| formula | space group | system | functional | remark | result |
|---|---|---|---|---|---|
| wurtzite ZnO | P63mc | Pt on Zn's site, charge -1, 1 unpaired electron, Pt relaxed off the site, no free-carrier scattering, 1e20 defects/cm³, averaged over directions | PBEsol (partly with r2SCAN force constants) + T-matrix and Boltzmann transport | the same calculation in r2SCAN missed its lab check on dopants that give free carriers; the defect's scattering is probably a little low; leaves out scattering by the defect's spin or reorientation | 300 K lattice thermal conductivity with phonon MFPs boundary-limited to 20 nm 7.68 W/(m K); 300 K lattice thermal conductivity with phonon MFPs boundary-limited to 100 nm 11.8 W/(m K); 300 K lattice thermal conductivity with phonon MFPs boundary-limited to 1000 nm 15.1 W/(m K) |
| Nb2N | P-31m | Ta migration by the vacancy mechanism, on Nb's site, paired with a vacancy of Nb | DFT-r2SCAN | - | QTAIM (Bader) net atomic charge of Ta at the saddle point 0.85 e; magnetic moment of Ta at the transition state 0 Bohr magnetons; V_rel (saddle point) -1.4 Å³; d_min(Ta-N) at the TS 2.00 Å; d_min(Ta-Nb) at the TS 2.59 Å |
| wurtzite aluminium nitride | - | aluminum-site boron complexed with interstitial nitrogen, charge 0, spin 1/2, about Cs symmetry, nucleus: Al with 4 N at 1.86 to 1.88 Å, 2.93 Å from the atom with the most spin | DFT-HSE06 | - | quadrupole coupling constant CQ(²⁷Al) 5.55 MHz; EFG asymmetry (Vxx − Vyy)/Vzz 0.04; site spin magnetisation (Voronoi-cell integration) 0.003 electrons; spin-up minus spin-down s occupation in the atom's PAW sphere -0.001 electrons; local p-channel spin population (PAW-sphere projection) -0.002 electrons; atomic d spin population ρd (PAW sphere) 0.002 electrons |
| reaction Ir(cod)* + O* → Ir(cyclo[CCH2CH2CHCHCH2CH2CH])* + OH* on Ir(100) | - | cod: 1,5-cyclooctadiene | r2SCAN+rVV10//rev-vdW-DF2 | this method puts whole depositions too far uphill | surface reaction energy ΔE, each adsorbate in its own cell -0.47 eV |
| β-trisilicon tetranitride | P63/m, hexagonal | silicon-site carbon, spin-polarized, total moment 1 μB at charge state -1 and 0 μB at charge state -2 | DD-r2SCAN | one charge is never the lowest (negative U) | (-/2-) CTL above the VBM 4.89 eV; (-/2-) CTL below the CBM 2.06 eV |
| Nb-doped α-Ga2O3 (space group R-3c), 1.56% Nb on the Ga sublattice, 6.5×10²⁰ cm⁻³ | - | periodic neutral impurities, r2SCAN lattice of the undoped host, spin-orbit coupling neglected | DFT-r2SCAN | not checked against measurements; dopant states pin the Fermi level, so the carrier count is an estimate | E − E_VBM of the second-lowest majority-spin Nb d level in the conduction band, band average 4.78 eV; onset of the second-lowest majority-spin Nb d-derived conduction-band level above the VBM 4.77 eV; upper band edge of the 2nd-lowest Nb d level (majority spin) in the CB above the VB edge 4.84 eV; occupation of the second-lowest Nb-d state within the conduction band (majority-spin channel) 0.0 %; Nb character of the second-lowest majority-spin Nb d resonance in the conduction band 75 % |
| bare, unpassivated (10-10) GaN | - | C atom (in C2H5; bonded to 3 H and C; 2.4 Å above the adsorbate-free surface's top heavy atom) of reacted AlEt3 (split into C2H5Al (on Ga and N) and 2 × C2H5 (on Ga)), θ = 1.01 nm⁻² | r2SCAN ΔSCF on r2SCAN+rVV10 geometries | its lab check passed, but had no case like this; other products may be lower | C 1s binding energy (referenced to the vacuum level of the adsorbate-free surface, calibrated to one measured line) 289.49 eV |
| amorphous form of Ga2O3 | - | O atom (bonded to 3 Ga; 3.35 Å from the defect) at an O vacancy holding one H (charge +1; as H on metal; the missing O was bonded to 3 Ga; nearest metals Ga at 1.9 Å, Ga at 2.0 Å, Ga at 2.4 Å, Ga at 2.8 Å and Ga at 3.6 Å) | HSE06 on r2SCAN geometries | such values missed their lab check; a learned potential made the glass | C_Q (e²qQ/h) of ¹⁷O 5.96 MHz |
| alpha-cristobalite SiO2 (101) surface, single silanol coverage 4.9 /nm² | - | reaction O-Co(iPr-amd)* + HCOOH → O-Co(O2CH)* + HiPr-amd (co-reactant's ligand exchange; following O-H* + Co(iPr-amd)2 → O-Co(iPr-amd)* + HiPr-amd; the grafted Co is bonded to one O and one OH of the surface; iPr-amd = N,N'-diisopropylacetamidinato), 1.63 nm² slab cell | transition-state theory on r2SCAN+rVV10 | this method missed its lab check on barriers; a lower path may exist; the products lie above the transition state; the reference surface isn't in its lowest form; the reference surface relaxed to a lower form | lg(k/s⁻¹), adsorbed state → TS, at 100 °C 10.8; lg(k/s⁻¹), adsorbed state → TS, at 200 °C 11.3; lg(k/s⁻¹), adsorbed state → TS, at 300 °C 11.6; lg(k/s⁻¹), adsorbed state → TS, at 400 °C 11.8 |
| ferroelectric orthorhombic hafnium dioxide | - | hafnium-site aluminum complexed with oxygen-site nitrogen, charge -1, spin 1/2, on the O site with 3 Hf at a mean 2.10 Å, about C1 symmetry, nucleus: O with 3 Hf at 2.04 to 2.14 Å, 2.88 Å from the atom with the most spin | r2SCAN on HSE06 geometries | the electron may be partly the host's own; in a test radical the isotropic part was over 25% off the all-electron value | ¹⁷O Fermi contact term -8.67 MHz; anisotropic part b of the ¹⁷O hyperfine interaction (A∥ = a_iso + 2b) -3.49 MHz |
| a parallel bilayer of MoSi2N4 in AbBcBbA BcCaCcB stacking | - | at -4% biaxial strain, sites lettered from the bottom, anions in capitals | rev-vdW-DF2 with spin-orbit coupling | not checked against measurements | interlayer electrostatic potential difference (top minus bottom, averaged over each layer's atoms) 82.8 mV |
| Zn_5 on Ru(0001) with every fcc hollow filled by H | - | - | r2SCAN+rVV10 | this method missed its lab check; reactions weren't searched for, so a lower one may exist | energy of a surface-bond-breaking form relative to the ground-state intact form -0.03 eV |
| COOH adsorbed on Rh(211) precovered with 9.4 CO per nm² | - | 1.07 nm² cell | RPBE//rev-vdW-DF2 | the same calculation in rev-vdW-DF2 missed its lab check on clean surfaces; the layer rearranges into a higher form than its reference, and a lower one may exist | formation energy relative to H2O(g), CH4(g) and H2(g) 3.07 eV; adsorption energy relative to that on the clean surface (positive = destabilized) 1.38 eV |
| Cu3Pd | Pm-3m | (100) surface, L12 structure, 18.4 Å slab, relaxed in the 1×1 cell, cut between atomic planes 1.84 Å apart, with Cu outermost on one side and Cu and Pd on the other, on the side cut with Cu outermost, for the Cu atom 1.78 Å below the outermost atom | DFT-r2SCAN | - | out-of-plane displacement Δz from the bulk site (positive outward) 0.02 Å; lateral displacement relative to the bulk-terminated position 0.00 Å; Bader effective charge Q 0.14 e; nearest-neighbor Cu-Cu distance 2.559 Å |
| Janus monolayer Si2STe of SnS type with Si–S in the top sublayer and Si–Te in the bottom sublayer | - | whole-cell coherent switching, frozen lattice | DFT-r2SCAN | not checked against measurements; the gap closes away from the polar form, so it's sensitive to the k-mesh | energy barrier ΔE for ferroelectric switching 733.46 meV per 4-atom cell |
| hydroxylated monoclinic ZrO2(-111) with 4.5×10¹⁴ cm⁻² bridging OH groups | - | reaction O-Zr(C5H5)(NMe2)2* + O3 → O-Zr(C5H5)(NMe2)(NMeCH2-OOOH)* (oxidant's insertion; following O-H* + ZrCp(NMe2)3 → O-Zr(C5H5)(NMe2)2* + HNMe2; the grafted Zr is bonded to two O of the surface), 1.33 nm² slab cell | HSE06-D3(BJ)//r2SCAN+rVV10 | not checked against measurements; a barrierless path may exist; a lower path may exist; a spin crossing wasn't calculated; an electron probably moves on adsorption; one determinant describes ozone poorly; other bonds change too; the surface has already gained unpaired spins | Ea (relative to the adsorbed state) 1.10 eV |
| elementary step Al(CH2CHCH2)I2* + * → Al(CH2CHCH2)I* + I* on Ni2Al3(10-11) with Al termination | - | - | rev-vdW-DF2 | this method puts whole depositions too far uphill | surface reaction energy ΔE, each adsorbate in its own cell -0.37 eV |
| a-ZrO2/a-Al2O3 stack | - | Al atom (bonded to 3 O at 1.81 to 1.82 Å and 1 Zr at 2.89 Å; 1.6 Å from the defect's centre; 1.2 Å into the amorphous Al2O3 from the interface) at an O vacancy (charge 0; 0.5 Å into the amorphous Al2O3 from the interface) in a stack | HSE06 ΔSCF | atoms' shifts narrowly missed their lab check; one small model of the interface; the frozen core made Al's shifts 12% off in test molecules | defect-induced shift in the Al 2p binding energy of the same atom -1.20 eV |
| the reaction SiF2CH3* → SiFCH3* + F* on Si/Ti-terminated C54-TiSi2(131) (axes a < b < c) | - | - | harmonic transition-state theory on r2SCAN+rVV10//rev-vdW-DF2 | the same calculation in rev-vdW-DF2 missed its lab check on barriers; a reactant or product has no intact minimum; further bonds break past the saddle | log10(k1/s⁻¹), forward step, T = 200 °C 12.0; log10(k1/s⁻¹), forward step, T = 300 °C 12.1; log10(k1/s⁻¹), forward step, T = 400 °C 12.2 |
| acid-hydrolytic breaking of the Si-H bond of Si(SiH3)2(OH)-H by H3O⁺ in water, a cluster representing silicon | - | 3 extra explicit H2O, [etchant] = 1 M, direct route, no adduct | DLPNO-CCSD(T)/CBS//B3LYP-D4 plus ωB97M-V/SMD solvation | this method missed its lab check; probably too high, as the hydronium must stay beside the bond | free energy of activation ΔG_act (25 °C, max. rise from reactants or any prior minimum) 125.0 kJ mol⁻¹; common logarithm of the transition-state theory (TST) rate per bond per second in 1 molar etchant at 25 °C -9.1 |
| a single Mg adatom at an A step (with a square microfacet) of Pt(111) | - | - | transition-state theory on RPBE with PBEsol's prefactor | the same calculation in r2SCAN+rVV10 missed its lab check on barriers | Γ_edge per path for hops along the step foot at 25 °C 440000 s⁻¹; Γ_edge per path for hops along the step foot at 100 °C 1.2e+07 s⁻¹; Γ_edge per path for hops along the step foot at 250 °C 5.2e+08 s⁻¹; Γ_edge per path for hops along the step foot at 400 °C 4.2e+09 s⁻¹ |
| alpha-Al2O3 | R-3c | Mg on Al's site next to Y on Al's site, charge +1, spin 1, about C1 symmetry, nucleus: Al with 6 O at 1.83 to 2.01 Å, 1.88 Å from the atom with the most spin | DFT-HSE06 | - | quadrupole coupling constant CQ(²⁷Al) -2.77 MHz; EFG asymmetry (Vxx − Vyy)/Vzz 0.49; site spin magnetisation (Voronoi-cell integration) -0.009 electrons; spin-up minus spin-down s occupation in the atom's PAW sphere -0.003 electrons; local p-channel spin population (PAW-sphere projection) -0.005 electrons; atomic d spin population ρd (PAW sphere) -0.002 electrons |
| amorphous In-Ga oxide (In:Ga = 2:1) | - | O atom (bonded to 1 In and 2 Ga at 1.85 to 2.09 Å), defect-free, quenched sample 3 | HSE06 on r2SCAN geometries | such values missed their lab check; a learned potential made the glass | C_Q (e²qQ/h) of ¹⁷O 6.30 MHz |
| reaction Ti(CH2)(CH3)Cp2* → Ti(CH3)Cp2* + CH2* on N/Ti-terminated TiN(100) | - | - | harmonic transition-state theory on optB88-vdW//rev-vdW-DF2 | the same calculation in rev-vdW-DF2 missed its lab check on barriers; the barrier may be too low, as DFT didn't follow the whole path | log10(k1/s⁻¹), forward step, T = 200 °C 0.3; log10(k1/s⁻¹), forward step, T = 300 °C 2.6; log10(k1/s⁻¹), forward step, T = 400 °C 4.2; log10 of the site-normalized backward rate constant in s⁻¹ at unit coverages, 300 °C 4.4 |